Computed values

Crystal, Case, Theory, Smallest bond length d(Al–Ru) [Å], Longest Al–Ru bond length [Å], Shortest Al–Al bond [Å], Longest Al–Al bond length [Å], Al(surface)-C(adsorbate) bond distance [Å]
RuAl(110) (clean surface), "surface Al atom (bonded to 6 Ru and 4 Al, and to C of the adsorbate; level with the adsorbate-free surface's top heavy atom) beside intact adsorbed CH2, surface concentration Γ = 1.00 nm⁻²", r²SCAN+rVV10, 2.54, 2.60, 2.95, 2.97, 2.19